Crystal, Space group, Case, Functional, Remark, Result
clean Co(0001), -, "C atom (bonded to 2 H and 2 C) of intact adsorbed EtCOOH, surface coverage 1.19 nm⁻²", RPBE ΔSCF on r²SCAN+rVV10 geometries, "not checked against measurements; the hole is probably overscreened in this small cell; a charge-transfer final state, so the main line may lie higher", "core-level C 1s binding-energy shift (relative to C bonded to 2 H and 2 C in gaseous EtCOOH, after adding the adsorbate-free surface's work function) -0.49 eV"
clean Ir(111), -, "ordered monolayer of the alkyne C8H6 (R-C≡CH → RCC* + ½ H2, R = phenyl)", BEEF-vdW on rev-vdW-DF2 geometries, "not checked against measurements; a thicker slab probably binds a little more strongly; a small difference, which magnifies errors", "incremental reaction energy per added molecule (3.93 → 4.49 nm⁻², negative if exothermic) 0.0 eV; incremental reaction energy per added molecule (4.49 → 5.24 nm⁻², negative if exothermic) 0.4 eV"
clean (10-10) surface of β-Si3N4, -, "Hf atom (bonded to 4 N, and to N of the surface) of intact adsorbed Hf(NMe2)4, surface coverage 0.76 nm⁻²", r²SCAN ΔSCF on r²SCAN+rVV10 geometries, "its lab check passed, but had no case like this; its calibration, in a metal, may not carry over; at best metastable, as a reacted form is lower; a bond of the surface opens; less sure, as electrons probably drifted into a level that the hole pulls down; less sure for a transition metal in a compound", binding energy Eb of the hafnium 4f7/2 level with respect to the vacuum level of the surface without adsorbates (calibrated to one measured line) 22.68 eV
reaction CO* → C* + O* on Al/Co-terminated CoAl(110) precovered with 6.6 O per nm², -, surface cell area 0.91 nm², RPBE//rev-vdW-DF2, the program warned about an electronic state, Ea from the adsorbed reactant 1.90 eV
"hydroxylated monoclinic HfO2(-111), with 2.3 terminal OH, 2.3 bridging OH and 2.3 H2O per nm²", -, "one impact of a neutral 50 eV Ar atom, normally incident, aimed 1.16 Å from H at height 0.2 Å and 1.18 Å from O at depth 0.3 Å, substrate temperature 0 K, depths relative to the highest substrate atom, negative above it", r²SCAN molecular dynamics, "one trajectory, not a mean", projectile nearest-neighbour distance after 28 fs 2.05 angstrom; projectile nearest-neighbour distance after 34.3 fs 1.91 angstrom; projectile nearest-neighbour distance after 43.5 fs 1.69 angstrom; projectile nearest-neighbour distance after 68.4 fs 2.15 angstrom; projectile nearest-neighbour distance after 108.6 fs 2.86 angstrom; projectile nearest-neighbour distance after 137.6 fs 2.72 angstrom
"HBr adsorbed on Si(111), with one OH on each top Si atom", -, "coverage 0.87 per nm², reacted: split into Br (unbound) and H (on O), 1 Br-H bond opened", RPBE-D3//r²SCAN+rVV10, not checked against measurements; an idealized termination; other products may be lower, "energy of reactive adsorption from the gas phase, negative for exothermic adsorption -0.46 eV"
adsorbed CH3CO2H on the bare (110) facet of IrO2, -, molecularly adsorbed at 0.83 per nm², rev-vdW-DF2, "the thin slab distorts; at best metastable, as a reacted form is lower in r2SCAN+rVV10", "shortest interfacial O-Ir bond, adsorbate O to substrate Ir 2.06 angstrom"
ordered Sc0.125Al0.875N, "Cm, No. 8", "Pt_i, alloy with ordered site occupancies, growth conditions best suited to forming the defect, μ_Pt − μ_Pt(elemental) = -0.39 eV", r²SCAN with HSE06 band edges, a lower state may be missing; not converged with the cell's size; the host itself is unstable; the chemical potentials are unsure; an unsure finite-size correction; not checked against measurements, ΔEf(q = +4) with the Fermi energy at the VBM 0.73 eV; ΔEf(q = +3) with the Fermi energy at the VBM 2.15 eV
hydroxylated h-La2O3(0001) slab carrying 10.0 OH groups per nm², -, "band of the bend of OH bonded to three La (one mode per cell) at the reacting site after the step O-H* + SiMe3(NMe2) → O-SiMe3* + HNMe2, cell area 1.2 nm²", rev-vdW-DF2, such values missed their lab check in r2SCAN+rVV10; one of several forms of this termination; the product may have lower forms, harmonic wavenumber 512 cm⁻¹
interstitial H atom near the interface of Al0.5Ga0.5N strained in-plane to GaN(0001), -, "depth 6.3 Å in Al0.5Ga0.5N from interface 1, GaN Ga-face (0001) contacting Al0.5Ga0.5N, coordination 1 Ga + 1 N (q = +1) and 1 Al + 2 Ga (q = -1)", HSE06, "one site in one model; the H stays a proton, with its electrons on the stack's own atoms; its depth differs with its charge; this method missed its lab check", effective Hubbard correlation energy U of the defect at charge 0 -1.78 eV
R3m-structured InGaZnO4 with 4.9×10²⁰ Ge atoms per cubic centimeter in place of 4% of its Ga atoms, -, "crystalline, separate Ga and Zn layers, periodic dopants (q = 0), undoped r2SCAN cell, w/o SOC", LAK on r²SCAN geometries, the same calculation in HSE06 missed its lab check, "BM shift (undoped host, RBA, same electron density n) 0.766 eV; electron effective mass from the plasma frequency (undoped host, rigid bands, same n) 0.359 m_e; unscreened plasmon energy of the undoped host at matched electron density in the rigid-band approximation (RBA) 1.37 eV"
parallel bilayer of MoSi2N4 sliding from AbBcBbA BcCaCcB to AbBcBbA CaAbAaC stacking, -, "compressive normal stress of 2 GPa across the layers, letters run bottom to top, capital letters denote anions", optB86b-vdW, the same calculation in r2SCAN+rVV10 missed its lab check, width of a shear domain wall in the Frenkel–Kontorova model 5.74 nm
clean GaN(10-10) slab, -, "Mo atom (bonded to 6 C, and to Ga of the surface) of intact adsorbed Mo(CO)6, surface coverage 1.01 nm⁻²", r²SCAN+rVV10, -, length of the shortest molybdenum–carbon bond 2.00 angstrom; longest Mo–C bond length 2.27 angstrom; adsorbate–substrate bond distance d(Mo–Ga) 2.96 angstrom; vertical offset Δz from the highest non-H atom of the pre-adsorption surface 2.8 angstrom
"Ge-terminated Si(001)-2×1, otherwise clean", -, "reaction AsH* → As* + H* (decomposition of an adsorbed fragment; the group's H moves to a surface Ge atom that is bonded to its site) bridging neighbouring atoms of two dimers in one row (Ge and Ge), 2.36 nm² supercell", r²SCAN+rVV10, not checked against measurements, "energy change of the reaction 0.27 eV; reaction energy (to the product, at the best site found) -0.73 eV"
amorphous-phase WO3, -, "reaction W-O + NH3 → W-NH2 + H-O of one molecule with one W-O bond, scissile bond of 1.83 Å chosen to give a low-energy product, attacked W center 6-fold coordinated by O, departing O 2-fold by W with a bond angle of 112°", PBE0-D3(BJ) on r²SCAN+rVV10 geometries, "the same calculation in r2SCAN+rVV10 missed its lab check on reaction energies; a learned potential made the glass; other bonds change too; its cells are open ones, with large voids; the search is unsure in glasses with a metal; the attacked bond doesn't fully break", "energy change on reaction, starting from the free gas and the gas-free glass (negative when favoured) -0.35 eV"
amorphous In-Ga-Zn-O (In:Ga:Zn = 3:1:1), -, "In atom (bonded to 6 O; 3.74 Å from the defect) at an O vacancy (charge +2; the missing O was bonded to 2 In, 1 Ga and 1 Zn; nearest metals Zn at 2.3 Å, In at 2.5 Å, In at 2.7 Å, Ga at 2.9 Å and In at 3.1 Å)", LAK on r²SCAN geometries, "such values missed their lab check, which had only other elements; a learned potential made the glass", ¹¹⁵In quadrupolar coupling constant C_Q 240 MHz
the reaction Si3H8* → SiH3SiH2* + SiH3* on Co/Si-terminated CoSi(100) precovered with 1.9 (EtCp) per nm², -, 1.56 nm² cell, harmonic transition-state theory on RPBE//rev-vdW-DF2, -, "log10(k_rev/s⁻¹) at 300 °C, per site at unit coverages 1.5; log10 of the reactive uptake coefficient at 300 °C, excluding site blocking by the layer -0.8"
the reactant complex of the gas-phase ligand exchange Cu(dmap)2 + SiH3N(CH3)2 → Cu(N(CH3)2)(dmap) + SiH3OCH(CH2N(CH3)2)(CH3), -, doublet; dmap: 1-dimethylamino-2-propoxide, r²SCAN-D4//ωB97X-D3(BJ), not checked against measurements, relative enthalpy at 298 K (vs. separated reactants) -21.2 kJ/mol
"first intermediate, In-As oxidation of In(OH)2(H2O)-AsH2 (InAs cluster) by H2O2, aq.", -, "no further explicit waters, etchant at 1 mol/L, multistep oxidation; at this point: with the bond whole and no new group other than water on the metal after the oxidant has split", ωB97M-V/SMD//B3LYP-D4, -, In(central)–As(leaving) Wiberg index 0.70; IAO-derived charge of the indium center 1.43 e; IAO charge on the leaving As 0.84 e
pre-reactive complex for the protonolysis reaction Rh(OH)2Cl + H2O → Rh(OH)3 + HCl in the gas phase, -, singlet spin state, r²SCAN-D4//ωB97X-D3(BJ), not checked against measurements, relative enthalpy at 298 K (vs. separated reactants) -66.2 kJ/mol
clean Al(111), -, "ordered monolayer of the amine C18H39N (R-NH2 → RNH2*, R = octadecyl)", optB88-vdW on rev-vdW-DF2 geometries, this kind of calculation missed its lab check, SAM packing density with the lowest energy per adsorbate (3.63 vs 4.15 vs 4.84) 3.63 molecules/nm²
ordered Hf0.5Zr0.5O2, "Pc, No. 7", "(Y_Zr–v_O) defect complex, atomically ordered alloy, global-minimum geometry for each charge state q", DD-r²SCAN, not checked against measurements, "(2+/+) thermodynamic transition level above the valence band edge 0.78 eV; ∂(ε(+2/+1) − E_VBM)/∂P -4 meV/GPa; pressure coefficient of the (+2/+1) transition level relative to the conduction band, as depth below the CBM 18 meV/GPa"
As DB (backed by 2 Ga) near the Al2O3/GaAs(001) interface (As-terminated GaAs), -, "0.7 Å into the GaAs from interface 1, the upper As-terminated (001) face of GaAs against Al2O3, total charge 0, reaction: As-H + H′2 → As-H′ + HH′", RPBE, one path at one site in one model; an end point may not be fully relaxed; the path dips below its end; not checked against measurements, reaction energy ΔEr (EFS − EIS) -0.02 eV
TaC, "Fm-3m, No. 225", In_Ta, optB86b-vdW on r²SCAN geometries, not checked against measurements, solution energy of In relative to bulk In and bulk Ta 5.24 eV
hydroxylated bixbyite Y2O3(111) surface with 3.1 bridging OH groups per nm², -, "surface Y atom (bonded to 5 O, and to F and O of the adsorbate; 1.6 Å below the adsorbate-free surface's top heavy atom) beside the adsorbed product of the step OH* + CF3COOH → O2CCF3* + H2O, surface coverage 0.52 nm⁻²", r²SCAN ΔSCF on r²SCAN+rVV10 geometries, "its lab check passed, but had no case like this; its calibration, in a metal, may not carry over; the product may have lower forms; less sure for a transition metal in a compound", binding energy Eb of the yttrium 3d5/2 level with respect to the vacuum level of the surface without adsorbates (calibrated to one measured line) 160.19 eV
gaseous W(CO)5(NMe3)⁻, -, "doublet, anion of: pentacarbonyl(trimethylamine)tungsten", ωB97X-D3(BJ), -, shortest W–C bond length (central atom to ligand) 1.948 angstrom; maximum W–C distance (central atom to ligand) 2.036 angstrom; distance between the tungsten and nitrogen atoms 2.744 angstrom; θ_min(C–W–C) 89 deg; largest ∠C–W–C 174 deg; minimum C-W-N angle 85 deg
rutile TiO2, P42/mnm, "Pd on Ti's site, charge -2, spin 1, about D2h symmetry, nucleus: Ti with 6 O at 1.86 to 2.03 Å, 3.53 Å from the atom with the most spin, mean of 4 alike", DD-PBE0 on HSE06 geometries, "hardly checked against measurements for such a metal; much of the isotropic part may be the PAW potential's error; the orbital term is left out, and may be large", ⁴⁷Ti isotropic hyperfine coupling constant 0.55 MHz
Si–O bond cleavage in Si(OH)3-OH by F⁻ in aqueous solution, -, "associative pathway, 2 additional explicit waters, etchant concentration 1 mol/L", DLPNO-CCSD(T)/CBS//B3LYP-D4 plus ωB97M-V/SMD solvation, this method missed its lab check, "relative Gibbs energy of the pre-reactive complex (25 °C, separated reactants as zero) -1.4 kJ/mol; Gibbs free energy of the first transition state (Si-F bond formation) relative to the separated reactants at 25 °C 19.8 kJ/mol; ΔG(INT) vs. separated reactants (adduct, 25 °C) 10.5 kJ/mol; G_rel of transition state 2 (H transfer and Si–O bond rupture, 25 °C, zero at the isolated reactants) 62.6 kJ/mol; relative free energy of the product complex (PC) at 25 °C, with the sum of the isolated reactants set to zero 8.0 kJ/mol"
alpha-Al2O3, "R-3c, No. 167", "(Ca_Al–H_i) defect complex, charge -1, spin 1/2, about C1 symmetry, nucleus: Ca with 6 O at 2.07 to 2.29 Å, part of the defect, 2.71 Å from the atom with the most spin", DD-PBE0 on HSE06 geometries, this charge is never the stable one, ⁴³Ca quadrupolar coupling constant CQ -4.06 MHz; ∫(ρ↑ − ρ↓) dV over the atom's Voronoi cell -0.002 electrons
Zn on Hf's site near the interface of amorphous HfO2 on amorphous InGaZnO4, -, "2.6 Å into the amorphous HfO2 from interface 2, at a site bonded to 6 O, Fermi level at the VBM of amorphous InGaZnO4, against hcp Zn and hcp Hf", HSE06, one site in one model; includes a wider rearrangement of the stack; a hybrid's energy for a metal is a doubtful reference; not checked against measurements, defect formation energy in charge state 0 8.96 eV
α-cristobalite SiO2(101) with 4.9 single silanols per nm², -, "reaction O-AlMe(OiPr)* + NH3 → O-AlMe(NH2)* + iPrOH (co-reactant's ligand exchange; following O-H* + AlMe2(OiPr) → O-AlMe(OiPr)* + CH4; the grafted Al is bonded to one O and one OH of the surface), 1.63 nm² cell", transition-state theory on HSE06-D3(BJ)//r²SCAN+rVV10 with a ωB97M-V cluster correction, r2SCAN+rVV10 missed its lab check on barriers, log10 of the first-order rate constant in s⁻¹ for barrier crossing from the adsorbed state at 300 °C 6.4; log10 of the first-order rate constant in s⁻¹ for barrier crossing from the adsorbed state at 400 °C 7.2
V_N–2H complex near the Si3N4/Si(001) interface, -, distance from interface 1 into the amorphous Si3N4: 2.1 Å, TASK, one site in one model; a metastable level in HSE06; the same calculation in HSE06 missed its lab check, defect level (+1/0) above EV of silicon 0.19 eV